{"formula": "[11̄0] symmetric tilt grain boundary Σ19(331) in bcc niobium", "xc": "r2SCAN", "remark": "may depend on the cell's size", "radius of the largest interstitial hole, to the nearest nucleus [Å]": 2.18}
{"formula": "clean (110) facet of Mo", "case": "MoCl5 adsorbed on a full inhibitor layer of HCOOH (bound by HCOOH → CHO2* + ½ H2; 7.2 per nm²), less one molecule per cell,, 1.54 nm² cell", "xc": "transition-state theory on rev-vdW-DF2//r²SCAN+rVV10", "remark": "not checked against measurements; with estimated vibrations", "molecular desorption activation energy from the local Arrhenius slope at 400 °C [eV]": 1.96, "log10[k_des,mol (s⁻¹)] at 250 °C": -0.8, "log10[k_des,mol (s⁻¹)] at 400 °C": 3.4, "log10[k_des,mol (s⁻¹)] at 550 °C": 6.1}
{"formula": "the gas-phase reaction TiCpCl3 → TiCpCl2 + Cl", "xc": "ωB97M(2)//PBE0-D3(BJ)", "remark": "not checked against measurements", "molar enthalpy of reaction at 298 K [kJ/mol]": 359.7}
{"formula": "amorphous InGaZnO4 of low density (5.53 g/cm³)", "case": "In atom (bonded to 6 O; 3.96 Å from the defect) at interstitial H (charge +1; as a hydroxyl; nearest metals In at 2.6 Å, In at 2.6 Å, Zn at 2.8 Å, Ga at 3.0 Å and Ga at 3.0 Å)", "xc": "HSE06 on r²SCAN geometries", "remark": "such values missed their lab check, which had only other elements; a learned potential made the glass", "quadrupole coupling constant C_Q of ¹¹⁵In [MHz]": -170}
{"formula": "Ru-Al compound Ru₂Al₃", "sg": "No. 139", "case": "off-center C on Al's site, the 4e Al site", "xc": "RPBE + defect scattering theory", "remark": "not checked against measurements", "direction-averaged residual resistivity per atomic percent in the dilute limit [μΩ cm per at.%]": 20.3}
{"formula": "reaction of HF with Ga(OH)₂(H₂O)–PH₂ (model compound for GaP) that cleaves the Ga–P linkage in aqueous solution", "case": "1 further explicit water, etchant at 1 mol/L, a path on which the metal first binds the new group", "xc": "PBE0-D3(BJ)/SMD//B3LYP-D4", "remark": "this method missed its lab check; the change with temperature is unreliable; the metal has fewer neighbors than in many solids, so may react far more easily than its film; the metal may hold too few waters; ωB97M-V's barriers on metals are below measured ones", "lg(k/s⁻¹) per bond from Eyring theory at 80 °C and c(etchant) = 1 mol/L": 4.2}
{"formula": "isolated neutral Cs–Ta atom pair", "case": "lowest electronic state found, relative to the separate atoms", "xc": "scalar-relativistic MP2", "remark": "not checked against measurements; lacks spin-orbit coupling, which matters here", "interaction energy at a separation of 2.4 Å [eV]": 0.834, "interaction energy at a separation of 2.6 Å [eV]": 0.026, "interaction energy at a separation of 2.8 Å [eV]": -0.409}
{"formula": "monoclinic Hf₀.₅Zr₀.₅O₂, space group P21/c, with C substituted on 3.12% of the cation sublattice", "case": "stress-free, one quasi-random Zr16Hf15CO64 cell", "xc": "LDA", "remark": "not checked against measurements", "energy relative to the polar orthorhombic Pca2_1 phase [meV per formula unit]": -45.2}
{"formula": "β-Si₃N₄(0001) (NH₂: 6.0 nm⁻², NH: 6.0 nm⁻²)", "case": "etch step (*N)2(*NH)Zr(NH2) + HF(g) → (*N)2(*NH)ZrF + NH3(g) (HF replacing NH2; Zr in place of the reacting Si atom; the site also has a dative bond to *NH), 1.50 nm² cell", "xc": "r²SCAN+rVV10", "remark": "this method missed its lab check on barriers; a barrierless path may exist; a higher saddle may lie on the way; the saddle covers only a later part of the step; the saddle may be that of another motion", "energy barrier measured from the path's initial state [eV]": 0.30, "transition state energy ETS referenced to the free reactants [eV]": -1.71, "overall activation barrier including desorption (largest uphill energy difference from any state to a later one) [eV]": 0.59}
{"formula": "perovskite SrTiO3 with 1 Ga for Ti and 1 Ta for Ti in 8 formula units", "case": "lowest arrangement found, stress-free, space group R3", "xc": "r²SCAN+rVV10", "remark": "not checked against measurements", "ECN of Ti": 5.9, "largest deviation of Ti from its ideal lattice site [Å]": 0.05, "average length of the bonds to gallium [Å]": 1.981, "shortest nearest-neighbour bond length at Ga sites [Å]": 1.977, "ECN of Ga": 6, "largest deviation of Ga from its ideal lattice site [Å]": 0.02}
{"formula": "pristine Cu(111) compared to a-TiO₂ with a surface OH density of 4.1 per nm²", "case": "initial uptake of Hf(NO3)4 with no inhibitor, precursor at 10 Pa", "xc": "transition-state theory on r²SCAN+rVV10 (no better than guessing on published processes)", "remark": "this method missed its lab check on sticking probabilities; first steps on ideal surfaces, not a film's selectivity; one patch of a glass that a learned potential made; this approach missed its lab check on selectivity; uptake on Cu(111) may be too high", "log10 of the uptake rate ratio of Cu(111) to TiO₂ at 150 °C": 0.0, "log10 of the uptake rate ratio of Cu(111) to TiO₂ at 250 °C": 0.3, "log10 of the uptake rate ratio of Cu(111) to TiO₂ at 350 °C": 0.4}
{"formula": "C₂H₂ on the (101̄1) surface of ruthenium", "xc": "r²SCAN+rVV10//rev-vdW-DF2", "remark": "the same calculation in rev-vdW-DF2 missed its lab check", "energy of adsorption (negative = exothermic) [eV]": -3.71, "formation energy relative to CH₄(g) and H₂(g) [eV]": 1.20}